{"formula": "Ta(110) covered by one pseudomorphic Ti monolayer", "xc": "GGA-PBEsol", "remark": "the added element's arrangement is assumed", "mean d-band energy of surface-layer Ti relative to the Fermi energy [eV]": 1.25}
{"formula": "Ti(0001) under 3% of biaxial tension", "xc": "GGA-PBEsol", "mean d-band energy of surface-layer Ti relative to the Fermi energy [eV]": 1.00}